Computed values

## TiCu3 in P4/mmm
DFT (LDA) results
formation energy from the elements: -0.04 eV atom⁻¹

## copper cadmium gallium telluride (CuCdGaTe3) in Cm
GAM results
formation energy from the elements: -0.26 eV atom⁻¹

## Sr2GaSbO6 in I4/m
mBEEF results
formation energy from the elements: -2.48 eV atom⁻¹

## intermetallic HfPtGa in P63/mmc
optB88-vdW results
formation energy from the elements: -0.88 eV atom⁻¹

## Hf2TiSeS5 in Cm
HSE06+D3(BJ) results
remark: doubtful: it includes the strain energy of another functional's geometry
formation energy from the elements: -1.68 eV atom⁻¹

## Pb3Hf2ZrO9 in P3m1
DFT (LDA) results
remark: doubtful: it includes the strain energy of another functional's geometry
formation energy from the elements: -2.91 eV atom⁻¹

## Ag2PbTiS2Se2 in C2
DFT-PBEsol results
formation energy from the elements: -0.53 eV atom⁻¹

## CdSiF6 in R-3
DFT-PBEsol results
formation energy from the elements: -2.83 eV atom⁻¹

## lutetium yttrium oxide (LuYO4) in Cm
SevenNet-0 (machine-learned potential) results
remark: doubtful: it relaxed to a cell whose proportions differ from the given one's by over 8%
formation energy from the elements: -2.97 eV atom⁻¹

## Ti3HfCN3 in P4mm
DFT-HSE06 results
remark: doubtful: it includes the strain energy of another functional's geometry
formation energy from the elements: -1.62 eV atom⁻¹

## IrWO5 in Amm2
optB88-vdW results
remark: doubtful: it includes the strain energy of another functional's geometry
formation energy from the elements: -1.36 eV atom⁻¹

## Ca2HgO3 in R-3m
DFT (LDA) results
remark: doubtful: it includes the strain energy of another functional's geometry
formation energy from the elements: -2.49 eV atom⁻¹

## SrCAs2 in R-3m
PET-OMAD-S (machine-learned potential) results
formation energy from the elements: 0.28 eV atom⁻¹

## intermetallic NbMoRuPt in Pmmm
DFT-HSE06 results
remark: doubtful: it includes the strain energy of another functional's geometry
formation energy from the elements: -0.39 eV atom⁻¹

## cadmium copper oxide (CdCu2O3) in Pmmn
WC results
remark: doubtful: it includes the strain energy of another functional's geometry
formation energy from the elements: -0.69 eV atom⁻¹

## intermetallic TiMo7 in P4/mmm
DFT-HSE06 results
formation energy from the elements: -0.08 eV atom⁻¹

## Ba2Sb2Se5 in P21/c
r2SCAN+D3(BJ) results
remark: doubtful: it includes the strain energy of another functional's geometry
formation energy from the elements: -1.22 eV atom⁻¹

## KAgAsCl6 in C2
DFT-r2SCAN results
formation energy from the elements: -0.99 eV atom⁻¹

## calcium cadmium zinc telluride (CaCdZn2Te4) in P-4m2
DFT-r2SCAN results
formation energy from the elements: -0.78 eV atom⁻¹

## barium thallium sulfide (BaTl2S4) in Cccm
r2SCAN+D3(BJ) results
remark: doubtful: it includes the strain energy of another functional's geometry
formation energy from the elements: -0.96 eV atom⁻¹

## ditungsten carbide (W2C) in P-31m
DFT-PBEsol results
formation energy from the elements: -0.08 eV atom⁻¹
experimental value: W2C (phase not stated): formation enthalpy = -26 kJ/mol, or -0.0898 eV/atom (298 K)

## ZrTi2Co6Sn3 in Immm
DFT-PBEsol results
formation energy from the elements: -0.41 eV atom⁻¹

## Hg2TiSe2S2 in Fmm2
DFT-PBEsol results
formation energy from the elements: -0.51 eV atom⁻¹

## BaSr2La4O9 in R3
MACE-MPA-0 (machine-learned potential) results
formation energy from the elements: -3.22 eV atom⁻¹

## hafnium tungsten oxide (HfWO5) in Amm2
DFT-PBEsol results
formation energy from the elements: -2.64 eV atom⁻¹

## CaH4Se2Br2 in C2/m
DFT-PBEsol results
formation energy from the elements: -0.68 eV atom⁻¹

## BeMg3Se2Te2 in Pmm2
TM results
formation energy from the elements: -0.85 eV atom⁻¹

## Cs2Pb2BrCl5 in Cm
DFT-HSE06 results
formation energy from the elements: -1.59 eV atom⁻¹

## magnesium zinc oxide (MgZn2O3) in P-4m2
DFT-r2SCAN results
formation energy from the elements: -2.03 eV atom⁻¹

## cesium rubidium magnesium phosphide (CsRbMg2P2) in P4mm
DFT (LDA) results
formation energy from the elements: -0.76 eV atom⁻¹

## Rb2LuGaBr3Cl3 in P1
DFT (LDA) results
remark: doubtful: it includes the strain energy of another functional's geometry
formation energy from the elements: -1.90 eV atom⁻¹

## Sn2Si3C3 in Pm
DFT-PBEsol results
formation energy from the elements: 0.33 eV atom⁻¹